{"formula": "orthorhombic V₂MnCs₂O₆Br₂", "sg": "Cmm2", "xc": "r2SCAN+U", "electron occupation of the 2p subshell per oxygen atom": 4.8, "occupied O 2p band centre relative to the VBM [eV]": -3.25, "electron occupation of the 4p subshell per bromine atom": 5.7, "occupied Br 4p band centre relative to the VBM [eV]": -1.21}
{"formula": "monoclinic Zn₃Pd₂Hf₂", "sg": "C2/m", "xc": "r2SCAN meta-GGA", "width of the energy range where the principal components of Re ε differ in sign [eV]": 0.00, "average interband contribution to Im(ε) in the 800–2500 nm range": 42}